r2SCAN-D4/SMD//B3LYP-D4 predicts that the aqueous cleavage of the Si-N bond of Si(OH)3-NHSiH3 (a cluster model of silicon nitride) by water (3 further explicit waters, in pure water, associative path) (remark: this method missed its lab check; the change with temperature is unreliable; ωB97M-V's Si-N barriers are far below those from measured etch rates) has a log10 of the pseudo-first-order Eyring rate constant per bond in s⁻¹ at 80 °C in pure water of 0.5 and a log10 of the pseudo-first-order Eyring rate constant per bond in s⁻¹ at 160 °C in pure water of 1.1.
r2SCAN meta-GGA predicts that an O atom (bonded to 1 In, 1 Ga and 1 Zn; 2.79 Å from the defect) at an O vacancy (charge 0; the missing O was bonded to 2 Ga and 1 Zn; nearest metals Ga at 1.4 Å, Ga at 1.5 Å, Zn at 2.1 Å, Ga at 2.8 Å and Ga at 3.7 Å) in amorphous In-Ga-Zn-O (In:Ga:Zn = 2:1:1) (remark: such values missed their lab check; a learned potential made the glass) has an oxygen-17 quadrupolar coupling C_Q of 5.14 MHz and an electric-field-gradient (EFG) asymmetry η of 0.03.
B3LYP-D4/C-PCM with no outer waters gives [YCl(OH)(H2O)6]⁺(aq) (singlet complex with a dodecahedral structure) an O–H bond length for the most positively charged H of 0.970 Å, a zero-point energy of 411.1 kJ/mol and a coordination number of Y of 8.
ωB97X-D3(BJ) predicts that gaseous SeH(OMe) (name: hydrido(methoxo)selenium) has a zero-point vibrational energy (ZPVE) of 1.359 eV, a lowest vibrational frequency in the harmonic approximation of 186 1/cm and a maximum harmonic wavenumber ν̃_max of 3141 1/cm.
transition-state theory on r2SCAN+rVV10 predicts that the reaction Sr-O + H2O → Sr-OH + H-O of one molecule with one Sr-O bond in glassy SrTiO3 (at one 2.41 Å bond picked for a low product, with the attacked Sr bonded to 7 O, and the leaving O to 1 Ti and 3 Sr at angles of 98°, 112° and 116° to the bond) (remark: not checked against measurements; a learned potential made the glass; other bonds change too; the search is unsure in glasses with a metal; the attacked bond doesn't fully break; no tunnelling or back reaction) has a log₁₀ of the elementary-step rate constant in s⁻¹ once the molecule has reached the bond, at 400 °C of 8.8, a log10(r/s⁻¹) for the per-bond rate r at 400 °C and an equilibrium gas pressure of 1 bar of 8.7, a log₁₀ of the elementary-step rate constant in s⁻¹ once the molecule has reached the bond, at 900 °C of 10.6 and a log10(r/s⁻¹) for the per-bond rate r at 900 °C and an equilibrium gas pressure of 1 bar of 7.2.
B2GP-PLYP-D3(BJ)//ωB97X-D3(BJ) predicts that the gas-phase dissociative ionization e⁻ + NEt3 → CH3CH2N(CH2CH2)CH2CH3 + H⁺ + 2 e⁻ (parent molecule: triethylamine) (remark: this method's mean absolute error is over its lab check's limit) has a 0 K thermochemical limit for the reaction of 17.76 eV.
RPA@PBEsol//r2SCAN+rVV10 predicts that SiCl4 adsorbed on Si(111), with one F on each top Si atom (coverage 0.87 per nm², intact) (remark: not checked against measurements; an idealized termination) has an adsorption energy, defined as E(adsorbate/surface) − E(surface) − E(free adsorbate) of -0.21 eV.
ωB97M-V/C-PCM//B3LYP-D4 gives the aqueous Ga(OH)2(H2O)-OGa(OH)2(H2O) + NH3 reaction (Ga–O cleavage, Ga2O3 cluster model) (explicit solvation by 3 further H2O, 1 mol dm⁻³ etchant, mechanism in which the metal first coordinates the new ligand) (remark: this method missed its lab check; includes the metal's uptake of water; the metal may hold too few waters; forms with a further bridge, which can be much lower, were left out) a Gibbs free energy of the reactant complex relative to the separated reactants at 25 °C of -36.1 kJ/mol, a ΔG_TS1 relative to the sum of the isolated reactants (Ga–N bond making, T = 25 °C) of 4.1 kJ/mol, an intermediate free energy referenced to the free reactants (bond not yet broken, entering group other than water bonded to the metal, 25 °C) of -22.2 kJ/mol, a free energy of the second transition state (Ga–O bond breaking) relative to the isolated reactants at 25 °C of 4.3 kJ/mol and a ΔGPC relative to isolated reactants (T = 25 °C) of -12.7 kJ/mol.